Computed values

At the r²SCAN level, the 12 O atoms (those within 4 Å of the defect) at an O vacancy holding one H (charge +1; as H on metal; the missing O was bonded to 2 In and 2 Zn; nearest metals In at 2.0 Å, Zn at 2.2 Å, In at 2.2 Å, Zn at 2.3 Å and Ga at 3.4 Å) in amorphous InGaZnO₄ with a low mass density of 5.24 g cm⁻³ (remark: not checked against measurements; a learned potential made the glass; without the cell's charged background, about 0.2 eV higher per unit of positive charge) shows a mean O 1s binding energy shift in the initial-state approximation, relative to the same atoms without the defect of 0.18 eV.
At the r2SCAN+rVV10 level, La in place of Hf at the head-to-tail 90° domain wall on (011) in polar orthorhombic (Pca21) HfO2 (a twin that exchanges b and c, by the operation (a,c,b), charge -1, defect at (0, 0, 0) of the non-polar parent's cell, one defect per 74 Å² of wall) (remark: not checked against measurements; the periodic cell distorts the wall's potential step; the wall slides freely from some places; the wall is held partway through a step, so it depends on the defects' spacing; uncorrected for its images' field, which can attract the wall) shows a defect-to-DW binding energy (positive means attraction) of 0.174 eV.
According to r²SCAN, beryllium-doped Hf₀.₅Zr₀.₅O₂, antipolar orthorhombic phase (Pbca), 9.38% of cation sites doped, 4.69% of oxygen sites vacant as compensation (zero external stress, random alloy modelled by one Zr₁₅Hf₁₄Be₃O₆₁ SQS) (remark: not checked against measurements) has a smallest of the three pseudocubic lattice parameters of 5.059 angstrom, an intermediate edge length of the pseudocubic cell of 5.082 angstrom and a max(apc, bpc, cpc) of 5.210 angstrom.
At the r2SCAN + T-matrix and Boltzmann transport level, Sb on Al's site in zinc-blende AlP in F-43m (neutral, 1e20 defects/cm³) (remark: this method missed its lab check) shows an average inverse phonon lifetime due to defects at 1 THz of 8.7 ns⁻¹, an average inverse phonon lifetime due to defects at 1.5 THz of 940 ns⁻¹, an average inverse phonon lifetime due to defects at 2 THz of 120 ns⁻¹, an average inverse phonon lifetime due to defects at 3 THz of 150 ns⁻¹, an average inverse phonon lifetime due to defects at 4 THz of 130 ns⁻¹ and an average inverse phonon lifetime due to defects at 6 THz of 91 ns⁻¹.
According to r²SCAN, Al on Ru's site paired with one Ru vacancy in Ru₂Al₃ in I4/mmm (remark: not checked against measurements; uses lower magnetic states in which it wasn't relaxed) has an Eb (Ru vacancy and Al on Ru's site, positive = bound) of 0.33 eV.
According to r²SCAN, Cu3Au-type HfIr₃ (remark: not checked against measurements) has a Hf s-state weight in the summed PDOS at EF of 5 %, a Hf-p fraction of the projected DOS at the Fermi energy of 1 %, a PDOS_Hf-d(EF)/ΣPDOS(EF) of 10 %, an Ir s-state weight in the summed PDOS at EF of 3 %, an Ir-p fraction of the projected DOS at the Fermi energy of 5 % and a PDOS_Ir-d(EF)/ΣPDOS(EF) of 77 %.
At the r2SCAN+rVV10 level, HF-dosed hydroxylated m-ZrO₂(-111), 4.5 bridging OH/nm² before dosing and 6.0 HF/nm² adsorbed (surface unit cell of 1.33 nm²) (remark: a rebuilt layer, which a real surface needn't reach) shows an energy of the slab's highest occupied electronic state, with the vacuum level at zero of -6.78 eV and a LUMO level of the slab relative to vacuum of -2.44 eV.
According to rev-vdW-DF2, the band of the antisymmetric deformation of SiH3 bonded to Ge (2 modes per cell) at the reacting site after the step SiH4(g) → SiH3* + H* (at neighbouring atoms of two dimers in one row (bare Si and bare Ge)) on bare Si(001) slab with the (2×1) reconstruction (2.4 nm² supercell) (remark: not checked against measurements; the product may have lower forms) has an infrared band strength per cell for out-of-plane polarisation of 1.4 km/mol.
According to r2SCAN+rVV10, (Ta, N)-codoped Hf₀.₅Zr₀.₅O₂ in the antipolar Pbca structure (6.25% cation and 3.12% anion substitution, respectively) (zero external stress, random alloy modelled by one Hf₁₅Zr₁₅Ta₂O₆₂N₂ SQS) has an average volume per cation of 33.14 Å3.
At the scalar-relativistic CCSD(T) level, the Na + Cr system (two neutral atoms in free space) (classical trajectories on the repulsive branch of the lowest potential curve found, at the stated c.m. energy) (remark: not checked against measurements; less sure, as one determinant describes the pair poorly) shows a momentum-transport cross section for collisions at 100 eV of 2.86 Å², a momentum-transport cross section for collisions at 300 eV of 1.51 Å², a momentum-transport cross section for collisions at 1000 eV of 0.693 Å² and a momentum-transport cross section for collisions at 3000 eV of 0.313 Å².
At the r2SCAN+rVV10 level, the etch step (*Ge)2(*GeBr)GeBr → the surface without it + GeBr2(g) (GeBr2 leaving, with its neighbour's Br; once the site has reacted with 1 Br2) on dimer-reconstructed clean (100) surface of germanium, p(2×2) with buckled dimers (surface unit cell of 1.28 nm²) (remark: for the first to leave a perfect terrace) shows a ZPE correction to the reaction energy with products fully separated of -0.08 eV.
According to HSE06, wurtzite AlN with Mg on 2.08% of the cation sites and O on 2.08% of the anion sites (stress-free, one quasi-random Al47MgN47O cell) (remark: the same calculation in r2SCAN+rVV10 missed its lab check) has an electromechanical coupling coefficient k_t² of 7.4 %.
According to RPBE, the coincidence interface of Ru(0001) with N-terminated WC-type TaN(0001) (matched at 16:13 surface cells, rotated by 13.9°, TaN strained by 2.2% and 2.2%) (remark: the same calculation in r2SCAN missed its lab check; an idealized interface; the parted face is only metastable) has a W_adh of 2.12 J/m².
At the optB88-vdW//r2SCAN+rVV10 level, an inhibitor layer of (dimethylamino)trimethylsilane (bound by SiMe3(NMe2) → SiC3H9* + C2H6N*, opening a bond of the surface) on amorphous Si₃N₄ surface with 4.3 F atoms and 4.3 NH groups per nm² (1.16 nm² surface unit cell) (remark: r2SCAN+rVV10 missed its lab check on layers' densities and losses; another form might fill its gaps; one patch of a glass that a learned potential made; the slab has a lower form; this layer may not form) shows a saturated surface coverage, with filling stopped when sites run out or the energy gain per further molecule is more than 0.6 eV below that of the first of 0.9 molecules per nm².
At the r2SCAN+rVV10 level, the reaction MoF6 → MoF5* + F* at a full inhibitor layer of (dimethylamino)trimethylsilane (bound by SiMe3(NMe2) + H* → SiC3H9* + C2H7N; 2.8 per nm²) on amorphous SiO₂ with 4.1 OH/nm² (1.45 nm² surface unit cell) (remark: not checked against measurements; one patch of a glass that a learned potential made; the slab has a lower form) shows a ΔEr for forming the adsorbed products from the non-interacting reactants of 0.18 eV.
According to r²SCAN, an O atom (bonded to 2 Ga and 2 Zn; 3.51 Å from the defect) at an O vacancy holding one H (charge +1; as H on metal; the missing O was bonded to 1 Ga and 2 Zn; nearest metals Ga at 1.9 Å, Zn at 2.0 Å, Zn at 2.3 Å, In at 3.0 Å and Ga at 3.4 Å) in a-In–Ga–Zn–O with cation ratio In:Ga:Zn = 5:1:3 (remark: not checked against measurements; a learned potential made the glass; without the cell's charged background, about 0.2 eV higher per unit of positive charge; with the core hole its sign may differ) has an initial-state contribution to the O 1s binding energy shift from the average over O atoms in the defect-free film of 0.75 eV and a defect-induced initial-state shift in the O 1s binding energy of the same atom of 0.01 eV.
According to RPBE//r2SCAN+rVV10, the reaction HF(g) → F(surface) + 1/2 H2(g) on initially clean Ru(0001) after adsorption of 15.9 F atoms per nm² (surface unit cell of 0.76 nm²) (remark: r2SCAN+rVV10 missed its lab check) has a mean ΔE_rxn from zero up to this coverage of 0.49 eV.
At the LC-ωPBE-D3(BJ)/SMD//B3LYP-D4 level, the aqueous reaction HF + Ge(OH)3(OGeF(OH)2) → GeF2(OH)2 + Ge(OH)4 (undissociated molecules at 1 mol/L in pure water, no explicit solvent) (remark: checked against only a few measurements; the continuum hydrates HF too weakly) shows a ΔG_rxn at 25 °C of -21.1 kJ/mol.
At the r2SCAN+rVV10 level, the reaction Ru(tmm)(CO)3 → C7H5O3Ru* + H* (by C-H scission, and then H2O leaves to the gas; Ru(tmm)(CO)3 = tricarbonyl(trimethylenemethane)ruthenium) at a full inhibitor layer of acetylacetone (enol) (bound by Hacac + OH* → C5H7O2* + H2O; 2.8 per nm²) on OH-covered wurtzite CoO(0001) (5.7 bridging OH/nm²) as a model for the native oxide on Co (1.40 nm² surface unit cell) (remark: not checked against measurements) shows a ΔETS (vs. separated reactants) of 1.49 eV, a barrier height measured from the adsorbed state of 2.08 eV, a shift of the transition-state energy by the inhibitor, inhibited less uninhibited surface, each at its best site of 1.26 eV, a ΔEr for forming the adsorbed products from the non-interacting reactants of 1.29 eV and an energy of the separated products relative to the separated reactants of 2.49 eV.
At the r2SCAN-D4//PBE0-D3(BJ) level, the gas-phase reaction Mo(C4H6)(CO)4 → Mo(CO)4 + butadiene (C4H6: butadiene) (remark: not checked against measurements) shows a ΔH_diss(298 K) of the bond of 199.6 kJ/mol.
According to r2SCAN with HSE06 band edges, a La dopant on a Zr site in ordered Hf₀.₅Zr₀.₅O₂ in P-1 (ordered alloy, under the most favorable growth conditions for the defect, Δμ_La = -8.08 eV and Δμ_Zr = -9.04 eV relative to the elemental phases) (remark: not checked against measurements) has a formation energy E_f of the defect with charge +1 for a Fermi level at the top of the valence band of 2.46 eV, a formation energy E_f of the defect with charge -1 for a Fermi level at the top of the valence band of 3.99 eV and a formation energy ΔEf with the Fermi level at the center of the bandgap of 1.30 eV.
At the r²SCAN level, halite-structured Al₀.₆₇Sc₀.₃₃N with a cation-site Mg occupancy of 18.8% and compensating nitrogen vacancies making up 6.25% of the N sublattice (zero external stress, random alloy modelled by one Al₂₃Sc₁₆Mg₉N₄₅ SQS) (remark: not checked against measurements) shows an a of 4.299 angstrom.
At the B2GP-PLYP-D3(BJ)//ωB97X-D3(BJ) level, the gas-phase dissociation TiCp2Cl → TiCp2 + Cl (remark: not checked against measurements) shows a ΔE_diss(0 K) of 4.41 eV.
According to ωB97M-V//ωB97X-D3(BJ), the gas-phase dissociative ionization e⁻ + GeMe3(SiH3) → GeMe3⁺ + SiH3 + 2 e⁻ (remark: not checked against measurements) has a thermodynamic threshold energy at 0 K of 9.39 eV.
According to optB86b-vdW, a parallel bilayer of H-MoTe2 in AbA BcB stacking (under a vertical pressure of 4 GPa, sites lettered from the bottom, anions in capitals) (remark: not checked against measurements; sensitive to the choice of valence shells) has a distance from the top atomic plane of the lower layer to the bottom atomic plane of the upper layer of 3.050 angstrom.
According to PBEsol, the band of the wag of NH2 bonded to Al (mixed with the torsion of NH2 bonded to Al; motion of the slab's own bonds; the 3rd highest in wavenumber of 3 such; 6 modes per cell) on AlN(0001), with NH2 on three in four of the top Al atoms and NH3 on the rest (1.0 nm² cell) (remark: the slab has an unscreened polarization field) has an intensity-weighted centroid of the harmonic frequencies of 576 1/cm.
At the PBEsol level, Ruddlesden-Popper Sr4Ti3O10 with 2 La for Sr and 2 Al for Ti in 2 formula units (lowest arrangement found, stress-free, space group P1, the ideal Ruddlesden-Popper cell's axes a ≤ b, single domain at 0 K and fixed strain) (remark: the same calculation in r2SCAN+rVV10 missed its lab check; functionals disagree on whether it's polar; the cell is polar, so this may be a frozen ferroelectric's response) shows a lowest principal static dielectric constant of 25.0, a second-largest principal static dielectric constant of 54.9 and a maximum static dielectric eigenvalue ε_max of 57.6.
At the LAK on r2SCAN geometries level, InAs (F-43m) with Be on 6.25% of the In sites (1.1×10²¹ cm⁻³) (periodic array of neutral dopants, at the undoped r2SCAN+rVV10 lattice, no spin-orbit coupling) (remark: the same calculation in HSE06 missed its lab check) shows an optical band gap widening of 0.555 eV, a hole Drude effective mass of 0.534 m₀ and an unscreened free-carrier plasma energy of 1.69 eV.
At the r²SCAN level, a Zn atom (neighbours O at 1.93, 1.95 and 1.95 Å; nearest metal Zn at 2.85 Å; 1.87 Å from the defect) at an O vacancy (charge +1; the missing O was bonded to 4 Zn; nearest metals Zn at 1.9 Å, Zn at 1.9 Å, Zn at 2.7 Å, Zn at 2.7 Å and Zn at 3.4 Å) in a-In–Ga–Zn–O with cation ratio In:Ga:Zn = 1:1:4 (remark: a learned potential made the glass; it may ionize in a larger cell; this form is never the stable one in HSE06) shows a s-orbital spin population in the atom's PAW sphere of 0.024 electrons, an α minus β p-electron population in the atom's PAW sphere of 0.032 electrons and a local d spin magnetization in the PAW sphere of 0.017 electrons.
According to HSE06+rVV10 on r2SCAN+rVV10 geometries, isolated Mn atom on substrate-free 1H-WSe₂ single layer with a through-thickness Se divacancy, one Se atom missing from each face at the same lateral site (adsorbed state, 79-atom supercell of the sheet) has an E_HOMO vs. vacuum level on the side with the atom of -5.15 eV and an absolute LUMO level on the vacuum scale, atom side of -3.63 eV.
According to rev-vdW-DF2//r2SCAN+rVV10, the removal of one surface atom as Co(g) on clean (111)-oriented CoSi₂ surface terminating in a silicon–cobalt–silicon triple layer (surface unit cell of 1.10 nm²) (remark: not checked against measurements; an upper bound) has a lowest removal energy found among the sites, with any ligands supplied by the surface of 6.63 eV.
At the rev-vdW-DF2 level, Se substitutional at the S site of freestanding single-layer 1T-HfS₂ shows a lowest-energy charge state for a mid-gap Fermi level of 0.00 e.